Calculated properties

At the transition-state theory on HSE06-D3(BJ)//r2SCAN+rVV10 with a CCSD(T) cluster correction level, the etch step (*O)SiF3 + Cl(g) → *O• + SiClF3(g) (Cl• breaking the last Si-O back bond, from the Si side; once the site has reacted with 2 HF) on amorphous SiO2 with 4.1 F per nm² (at a site where one Si atom starts bonded to F at 1.56, F at 1.57, F at 1.57, O at 1.60 Å, 1.45 nm² cell) (remark: this method missed its lab check on barriers; one patch of a glass that a learned potential made; one site of one small amorphous model; semilocal DFT tends to lower or remove radicals' barriers; the products lie above the transition state; the surface is metastable, as it has a lower form) shows a log10 of the rate constant of crossing the barrier in s⁻¹ (from the adsorbed state, 25 °C) of -19.7 and a log10 of the rate constant of crossing the barrier in s⁻¹ (from the adsorbed state, 250 °C) of -6.0.
At the transition-state theory on RPBE//r2SCAN+rVV10 level, the etch step (*N)2(*NH)Si(SH) + HF(g) → (*N)2(*NH)SiF + H2S(g) (HF replacing SH) on NH2/NH-terminated β-Si3N4(0001) (6.0 NH2/nm², 6.0 NH/nm²) (1.50 nm² supercell) (remark: r2SCAN+rVV10 missed its lab check on barriers) shows a log10 of the rate constant of crossing the barrier in s⁻¹ (from the adsorbed state, 25 °C) of -23.5, a log10 of the rate constant of crossing the barrier in s⁻¹ (from the adsorbed state, 250 °C) of -8.0 and a log10 of the rate constant of crossing the barrier in s⁻¹ (from the adsorbed state, 600 °C) of 0.3.
At the transition-state theory on RPBE//r2SCAN+rVV10 level, the etch step (*Ge)GeH3 + HF(g) + H2O(g) → *GeH + GeH3F(g) + H2O(g) (HF breaking the last Ge-Ge back bond, with H2O as the proton's relay) on Ge(111), with one H on each top Ge atom (1.25 nm² cell) (remark: r2SCAN+rVV10 missed its lab check on barriers) shows a log10 of the rate constant of crossing the barrier in s⁻¹ (from the adsorbed state, 25 °C) of -16.5.
At the transition-state theory on rev-vdW-DF2//r2SCAN+rVV10 level, the reaction F* + H* → HF(g) (recombinative desorption) at facing atoms of two dimer rows (Si-F and Ge-H) on otherwise clean silicon (001)-(2×1) surface (surface cell area 2.36 nm²) (remark: r2SCAN+rVV10 missed its lab check on barriers; a bare dimer is flat rather than buckled in some state; a spin crossing wasn't calculated; a state with two lone dangling bonds may have a lower, spin-polarized form) shows a log10 of the rate constant of crossing the barrier in s⁻¹ (400 °C) of -5.7, a log10 of the rate constant of crossing the barrier in s⁻¹ (600 °C) of -1.3, a log10 of the rate constant of crossing the barrier in s⁻¹ (800 °C) of 1.5 and a log10 of the rate constant of crossing the barrier in s⁻¹ (1000 °C) of 3.4.